Computed values

MS2 run on V2Ti (Fd-3m, No. 227), uniaxial strain ε = +0.75% along [111] finished: D(E) averaged from about 0.2 eV below to about 0.2 eV above E_F = 2.687 states/eV per atom
PBEsol+SOC run on ordered PtGe0.5Si0.5 (P2_1/m, No. 11) finished: D(E) averaged from about 0.2 eV below to about 0.2 eV above E_F = 0.255 states/eV per atom
LDA run on Ge5Si2C3 (Cm, No. 8) finished: D(E) averaged from about 0.2 eV below to about 0.2 eV above E_F = 0.256 states/eV per atom
PBE run on LaAg2Mg (Fm-3m, No. 225) finished: D(E) averaged from about 0.2 eV below to about 0.2 eV above E_F = 0.940 states/eV per atom, Fermi velocity averaged over the Fermi surface = 3.981 10⁵ m/s
r2SCAN run on Sr2HfNbO6 (I4/m), -2.25% biaxial strain in the (100) plane finished: D(E) averaged from about 0.2 eV below to about 0.2 eV above E_F = 0.242 states/eV per atom, strain energy per atom = 15.29 meV/atom, mean in-plane stress σ_∥ (positive = tensile) = -8.255 GPa
PBEsol run on FeB-type titanium monosilicide (Pnma, No. 62), +1.2% isotropic strain within the (001) plane (remark: doubtful) finished: D(E) averaged from about 0.2 eV below to about 0.2 eV above E_F = 0.296 states/eV per atom
BLYP run on W3VSi4 (Pmm2, No. 25) finished: D(E) averaged from about 0.2 eV below to about 0.2 eV above E_F = 0.484 states/eV per atom
PBEsol run on Ga4Ru3 (C2/m, No. 12), +1% isotropic strain within the (100) plane finished: D(E) averaged from about 0.2 eV below to about 0.2 eV above E_F = 0.751 states/eV per atom, strain energy per atom = 1.323 meV/atom, mean in-plane stress σ_∥ (positive = tensile) = 1.166 GPa
LDA run on tungsten mononitride (WN) (P-6m2, No. 187), keeping the TaN lattice finished: D(E) averaged from about 0.2 eV below to about 0.2 eV above E_F = 0.506 states/eV per atom, Fermi velocity averaged over the Fermi surface = 7.003 10⁵ m/s
revPBE run on CsCl-type PdCu, (001) plane strained biaxially by +2%, remaining dimensions unchanged (remark: doubtful) finished: D(E) averaged from about 0.2 eV below to about 0.2 eV above E_F = 0.686 states/eV per atom, mean in-plane stress σ_∥ (positive = tensile) = 5.355 GPa
LAK run on Ti3Pb (P63/mmc) finished: D(E) averaged from about 0.2 eV below to about 0.2 eV above E_F = 0.978 states/eV per atom
r2SCAN+rVV10 run on LuMg3 (Pm-3m, No. 221) finished: D(E) averaged from about 0.2 eV below to about 0.2 eV above E_F = 0.698 states/eV per atom, Fermi velocity averaged over the Fermi surface = 5.835 10⁵ m/s, G_H = 14.46 GPa, E_VRH = 39.13 GPa, stiffness matrix element C11 = 44.89 GPa, stiffness matrix element C12 = 44.01 GPa
PBEsol run on Pd2LaAs2 (I4/mmm, No. 139), (001) plane strained biaxially by +4.5%, remaining dimensions unchanged finished: D(E) averaged from about 0.2 eV below to about 0.2 eV above E_F = 0.355 states/eV per atom, strain energy per atom = 52.25 meV/atom, mean in-plane stress σ_∥ (positive = tensile) = 8.762 GPa
PBE run on face-centered cubic platinum finished: D(E) averaged from about 0.2 eV below to about 0.2 eV above E_F = 1.893 states/eV per atom, Fermi velocity averaged over the Fermi surface = 4.003 10⁵ m/s, G_H = 54.59 GPa, E_VRH = 152.5 GPa, stiffness matrix element C44 = 64.85 GPa [expt.: shear modulus 61 GPa (fcc), Young's modulus 169 GPa (polycrystal, 293 K, annealed at 700 C, dynamic), C44 76.5 GPa (fcc)]
PBEsol run on NiPt3Ge2Si2 (Pm, No. 6), -4.5% isotropic strain within the (001) plane finished: D(E) averaged from about 0.2 eV below to about 0.2 eV above E_F = 0.333 states/eV per atom, strain energy per atom = 55.20 meV/atom, mean in-plane stress σ_∥ (positive = tensile) = -12.92 GPa
r2SCAN run on MoW2GeSi5 (Cm, No. 8), +2% isotropic strain within the (100) plane finished: D(E) averaged from about 0.2 eV below to about 0.2 eV above E_F = 0.086 states/eV per atom, strain energy per atom = 17.81 meV/atom, mean in-plane stress σ_∥ (positive = tensile) = 10.10 GPa
r2SCAN run on γ'-molybdenum monocarbide, keeping the MoN lattice finished: D(E) averaged from about 0.2 eV below to about 0.2 eV above E_F = 0.310 states/eV per atom
r2SCAN+rVV10 run on Sn2AsI (Pmc21), -2.4% uniaxial strain along [001] finished: D(E) averaged from about 0.2 eV below to about 0.2 eV above E_F = 0.175 states/eV per atom
r2SCAN run on PtPdTe2Se2 (Pm), at 1.5 GPa finished: D(E) averaged from about 0.2 eV below to about 0.2 eV above E_F = 0.387 states/eV per atom
LDA run on Sb2GaAs3 (I-4m2) finished: D(E) averaged from about 0.2 eV below to about 0.2 eV above E_F = 0.291 states/eV per atom
vdW-DF-cx run on CoCaO2 (P4/mmm, No. 123) finished: D(E) averaged from about 0.2 eV below to about 0.2 eV above E_F = 0.774 states/eV per atom, Fermi velocity averaged over the Fermi surface = 2.727 10⁵ m/s, spin polarization near E_F = -74.24 %, maximum spin magnetic moment on a single atom = 1.599 Bohr magnetons
PBEsol run on AlCu2Ru (Fm-3m, No. 225), keeping the ZrCu2Al lattice finished: D(E) averaged from about 0.2 eV below to about 0.2 eV above E_F = 0.713 states/eV per atom, Fermi velocity averaged over the Fermi surface = 3.313 10⁵ m/s, Drude plasma energy ħω_p averaged over directions = 4.295 eV, orientation-averaged ρλ product = 10.94 10⁻¹⁶ Ω m²
WC run on Ge, sheet (remark: doubtful) finished: D(E) averaged from about 0.2 eV below to about 0.2 eV above E_F = 0.144 states/eV per atom
PBE run on Ru2SrPbO6 (Fm-3m, No. 225) (remark: doubtful: the run may have ended in a false, metastable or unconverged electronic or spin state) finished: D(E) averaged from about 0.2 eV below to about 0.2 eV above E_F = 1.071 states/eV per atom, maximum spin magnetic moment on a single atom = 0.000 Bohr magnetons